Simulation summary

Ba₂CaH₆ (barium calcium hydride) in Fm-3m by DD-RSH-CAM with spin-orbit coupling → calculated band gap E_g 4.1 eV
LiBiTiO₄ (lithium bismuth titanium oxide) in P2₁/c by r2SCAN+rVV10 → calculated band gap E_g 2.6 eV